Calculated properties

| Compound | Case | Theory | Remark | Result |
|---|---|---|---|---|
| MgCp2 adsorbed on α-quartz SiO2(0001) with 9.7 geminal silanols per nm² | coverage 0.70 per nm², intact | rev-vdW-DF2//r²SCAN+rVV10 | the same calculation in r2SCAN+rVV10 missed its lab check | adsorption energy (negative if bound) -0.38 eV |
| MoOF3 adsorbed on Mo(110) precovered with 10.7 O per nm² | 1.12 nm² cell | RPBE//rev-vdW-DF2 | the same calculation in rev-vdW-DF2 missed its lab check on clean surfaces; the layer rearranges into a higher form than its reference, and a lower one may exist; the layer has a lower arrangement that the search missed | adsorption energy (negative if bound) -0.85 eV; change in adsorption energy from the clean surface (positive if weaker) 2.03 eV |
| Si(OEt)4 adsorbed on fluorinated monoclinic HfO2(-111), with 18.3 F per nm² | coverage 0.76 per nm², intact | HSE06-D3//r²SCAN+rVV10 | not checked against measurements; the surface is metastable, as it has a lower form; a bond of the surface opens | adsorption energy (negative if bound) -2.15 eV |
| adsorbed SiHBr₃ on Si-terminated TaSi₂(10-12) | - | RPBE//rev-vdW-DF2 | the same calculation in rev-vdW-DF2 missed its lab check | adsorption energy (negative if bound) 0.27 eV; formation energy (against HBr(g), SiH4(g) and H2(g)) -1.79 eV |